Computed values

At the r²SCAN + spin-orbit coupling level, α′-Ag₃In (remark: not checked against measurements) shows a squared Drude plasma energy of 72.8 eV².

According to DFT-r2SCAN, Al-site S at the commensurate IrAl(110)/TaN(0001) heterointerface, with TaN in the WC structure type and Ta-terminated (on the most open Al position, 1 solute per 1.14 nm², 9:16 surface-cell ratio, 5.9° in-plane rotation, TaN under -0.4% and -4.2% strain) (remark: not checked against measurements; an idealized interface, with no sites tried inside the TaN) has a segregation energy from a substitutional site in bulk IrAl (negative if bound) of -2.43 eV.

According to ωB97M-V//ωB97X-D3(BJ), gaseous MoO2Cl(NEtMe) (name: chloro(ethylmethylamido)dioxomolybdenum) has a root-mean-square radius of the orbital emptied by vertical ionization of 1.9 Å.

At the one-shot HSE06 on r²SCAN+rVV10 orbitals and geometries level, a free-standing (100) film of 6 cation layers cut from polar orthorhombic (Pca21) ZrO2 (polar axis c, in-plane lattice relaxed, with areas as cut, bare) (remark: not checked against measurements) shows an energy of the crystal that it was cut from relative to the bulk monoclinic (P21/c) phase of 62.4 meV per cation.

According to LAK on r²SCAN geometries, an O atom (bonded to 1 In and 2 Ga; 3.61 Å from the defect) at interstitial H (charge -1; as a hydroxyl; nearest metals Ga at 2.4 Å, In at 2.8 Å, In at 2.8 Å, Ga at 2.9 Å and Zn at 2.9 Å) in reduced-density amorphous InGaZnO₄ (ρ = 5.53 g cm⁻³) (remark: such values missed their lab check; a learned potential made the glass; it may ionize in a larger cell; metals trap two of the electrons, and in HSE06 such forms are almost never as stable as charge +1; includes a lasting rearrangement of the glass; the sign means little, as η is near 1) has a quadrupole coupling C_Q of ¹⁷O of -4.80 MHz.

At the DFT-r2SCAN level, a hole-induced peroxide defect in amorphous Ga₂O₃ (self-trapped holes, net charge +2) (on atoms within a few Å of an O site at the top of the valence band, originally bonded to Ga at 1.76 Å, Ga at 1.83 Å) (remark: a learned potential made the glass; not checked against measurements, and a related check on crystals missed; one site in one model) shows a transition level below conduction band (+2/0) of 1.99 eV and a transition level above valence band (+2/0) of 0.29 eV.

According to harmonic transition-state theory on r²SCAN+rVV10//rev-vdW-DF2, the reaction Ta(CH3OH)(CH3O)2(NH)* → Ta(CH3O)2(NH)* + CH3OH* on N-terminated ε-TaN(10-11) (remark: the same calculation in rev-vdW-DF2 missed its lab check on barriers) has a log10 of the forward rate constant in s⁻¹ (200 °C) of 7.9, a log10 of the forward rate constant in s⁻¹ (300 °C) of 9.1, a log10 of the forward rate constant in s⁻¹ (400 °C) of 9.8 and a log10 of the backward rate constant in s⁻¹ (300 °C, per site at unit coverages) of 1.8.

According to transition-state theory on optB88-vdW//r²SCAN+rVV10, the reaction O-[C4H12NSi]* + AlMe3 → O-AlMe2* + [C4H12NSi]Me (AlMe3 = trimethylaluminium) at a full inhibitor layer of bis(dimethylamino)dimethylsilane (bound by SiMe2(NMe2)2 + H* → SiC4H12N* + C2H7N; 1.8 per nm²) on amorphous Al₂O₃ film surface with an areal OH density of 7.2/nm² (supercell area 1.11 nm², p_gas = 10 Pa) (remark: not checked against measurements; from a constrained structure, not a true saddle; one patch of a glass that a learned potential made; the slab has a lower form; with estimated vibrations) has a log10 of the rate constant of the reaction from the adsorbed state in s⁻¹ (250 °C) of -6.1.

At the ωB97M-V//ωB97X-D3(BJ) level, the appearance of Cl⁺ from gaseous SiClI₂ under electron impact (co-products: SiI₂ + 2 e⁻) (remark: not checked against measurements) shows a thermochemical threshold energy at 0 K of 15.86 eV.

At the DFT (LDA) level, charge-compensated Al-doped tetragonal HfO₂ (P42/nmc) with Al on 18.8% of cation sites and vacancies on 4.69% of O sites (zero stress, one Hf₂₆Al₆O₆₁ special quasirandom structure (SQS)) (remark: not checked against measurements; the tetragonal cell is distorted, and is tetragonal only on average) shows a mean optical permittivity of 4.76.

According to r²SCAN+rVV10, Ti(NMe2)4 adsorbed on a free monolayer of MoS2 (coverage 0.72 × 10¹⁴ cm⁻², molecular state) (remark: not checked against measurements) has an adsorption energy (negative if bound) of -0.69 eV.

According to r²SCAN+rVV10, the NbOI₂ monolayer (NbOI₂ structure type) (biaxial strain ε = -4%, relaxation started from a polar configuration) (remark: not checked against measurements; it has no polar well) has a valence band maximum relative to the vacuum above (at Γ) of -5.204 eV and a conduction band minimum relative to the vacuum above (at Γ) of -4.431 eV.

At the LAK + Landauer transport level, the Σ59 (553)[1-10] symmetric tilt grain boundary in rock-salt TiC (remark: the same calculation in r2SCAN missed its lab check on pure metals' clean boundaries) shows a specific resistance of 14.6 fΩ m², a mean electron reflection probability of 83.0 % and a Landauer conductance per area of 0.05683 ×10¹⁵ S/m².

At the DD-RSH-CAM level, Li incorporated on the Ge sublattice in zinc-blende GeSi [F4̄3m] (remark: not converged with the cell's size; a charge may not be stable) shows an emission width at 300 K (hole capture at charge -2) of 0.18 eV.

At the optB88-vdW//PBE0-D3(BJ) level, the gas-phase reaction AlH2(iPr-amd) → AlH(CH3CH(CH3)NC(CH2)NCH(CH3)CH3) + H2 (iPr-amd: N,N'-diisopropylacetamidinate) (remark: the same calculation in ωB97M-V missed its lab check on main-group barriers) shows an activation enthalpy at 298 K (one step) of 192.8 kJ/mol.

According to DD-RSH-CAM, a F interstitial defect in 2H-MoTe₂ has a distance from the F atom to its nearest neighbour, Te (charge +1) of 1.92 Å.

At the LAK on r²SCAN geometries level, an O atom (neighbours Ga at 1.95 Å (which has 4 O), Zn at 1.99 Å (4 O), In at 2.22 Å (4 O), In at 2.27 Å (6 O); 2.79 Å from the defect) at an O vacancy (charge +1; the missing O was bonded to 4 In; nearest metals In at 1.8 Å, In at 2.1 Å, In at 2.2 Å, In at 2.6 Å and In at 3.6 Å) in amorphous In-Ga-Zn-O (In:Ga:Zn = 4:1:1) (remark: a learned potential made the glass; this form is never the stable one in HSE06) shows a net s spin on the atom (in its PAW sphere) of 0.007 electrons and a net p spin on the atom (in its PAW sphere) of 0.072 electrons.

According to r²SCAN+rVV10//rev-vdW-DF2, Al(CH₃)₂I(ads) → Al(CH₃)₂(ads) + I(ads) on Al-terminated Al₃Ti(110) (remark: this method puts whole depositions too far uphill; an adsorbate has partly split) has a reaction energy (each species adsorbed separately) of -0.12 eV.

At the r²SCAN+rVV10 level, a free-standing (111) film of 5 cation layers cut from polar orthorhombic (Pca21) HfO2 (polar axis c, with 1 H2O taken up on each face per 45 Å² cell) (remark: not checked against measurements; sensitive to the arrangement of H; the k-mesh can miss a band edge) shows an electron affinity (from the bulk band edge, polarization's positive face) of 1.32 eV and an electron affinity (from the bulk band edge, polarization's negative face) of 3.38 eV.

According to r²SCAN with semicore states, an O atom (bonded to 2 In and 1 Ga at 1.83 to 2.16 Å) (the lower in coupling of 2 such) in amorphous In-Ga-Zn-O (In:Ga:Zn = 2:1:1) (no defects, quench #5) (remark: such values missed their lab check; a learned potential made the glass) has a quadrupole coupling C_Q of ¹⁷O of 5.05 MHz.

According to rev-vdW-DF2, Si-terminated hexagonal MoSi₂(101̄1) with one Mo atom 1.7 Å below the surface replaced by Cu has a height of Cu above the clean surface's top atoms of -1.89 Å, a displacement of Cu from the lattice site of 0.23 Å, a distance from Cu to the nearest Si of 2.48 Å, a distance from Cu to the nearest Mo of 3.01 Å, a Bader charge of Cu of -0.06 e and a largest displacement of a host atom of 0.30 Å.

At the r²SCAN on r²SCAN+rVV10 geometries level, Al dopant on the Hf site at the 180° (010) domain wall in orthorhombic Pca2_1 Hf₀.₅Zr₀.₅O₂ (tetragonal motif maintained, polar layers lined up, layer-by-layer cation alternation along the c axis, -1 charge state, defect at x = 0, y = 0, z = 0 of the nonpolar parent cell, 1 defect per 53 Å² of domain wall) (remark: not checked against measurements; uncorrected for its images' field, which can attract the wall) shows a size of its energy difference between the two domains of 0.000 eV.

According to ωB97M-V//ωB97X-D3(BJ), gas-phase abstraction from WF₆ by CH₃ to form WF₅ and CH₃F (remark: this method missed its lab check on transition metals' reaction enthalpies; strong spin-orbit coupling is left out) has a reaction enthalpy at 298 K of 24.5 kJ/mol, a Gibbs energy of reaction at 100 °C and 1 bar of 6.6 kJ/mol, a Gibbs energy of reaction at 200 °C and 1 bar of 2.7 kJ/mol, a Gibbs energy of reaction at 300 °C and 1 bar of -0.6 kJ/mol and a Gibbs energy of reaction at 400 °C and 1 bar of -3.7 kJ/mol.

At the DFT-r2SCAN level, a H interstitial defect next to a H interstitial defect in anatase (TiO₂) (defect charge of +2) (remark: such values missed their lab check, which had only other elements) shows an initial-state Ti 2p binding-energy shift from the perfect crystal (mean over 4 atoms 2.5 Å from the defect's centre) of 0.01 eV and an initial-state Ti 2p binding-energy shift from the perfect crystal (mean over 2 atoms 3.8 Å from the defect's centre) of 0.20 eV.